Calculated properties

crystal, space group, case, method, remark, "g(E_F), electronic density of states per atom at the Fermi level [states/(eV atom)]"
Rh, Fm-3m, "free-standing 1.67 nm diameter [110] nanowire, 43 atoms per repeat", RPBE on rescaled r2SCAN geometries, functionals differ widely on its moments, 1.80
NbSi2, "P6_222, No. 180", "freestanding (0001) thin film (t = 2.2 nm), thickness of 10 atomic planes", PBEsol on rescaled r2SCAN geometries, -, 0.552
Pt2Si, "I4/mmm, No. 139", "freestanding (112) thin film (t = 1.83 nm), thickness of 9 atomic planes", RPBE on rescaled r2SCAN geometries, -, 0.293
Ru2Si, Pnma, "free-standing 0.2 nm thick (010) film, 1 atomic layer", RPBE on rescaled r2SCAN geometries, -, 1.08
Co, P63/mmc, "free-standing 1.34 nm diameter [0001] nanowire, 54 atoms per repeat", GGA-PBEsol, a lower magnetic state may have been missed, 0.786
Al3Hf, "I4/mmm, No. 139", "freestanding (112) thin film (t = 0.23 nm), D0₂₂ (tI8) structure, 1 atomic layer", PBEsol + non-self-consistent spin-orbit coupling on rescaled r2SCAN geometries, "the relaxation wasn't fully converged; functionals differ widely on its moments; run without spin, though it may be magnetic", 1.28
CuAl2, "I4/mcm, No. 140", "sulfur atoms randomly occupying aluminum lattice sites, concentration 4% on the aluminum sublattice, 2.9 per 100 sites overall", LDA on PBEsol geometries, many defects may have changed form on relaxing, 0.32
VSi2, "P6_222, No. 180", "freestanding (0001) thin film (t = 1.48 nm), thickness of 7 atomic planes", r²SCAN, "magnetic here, unlike the bulk, perhaps spuriously", 0.425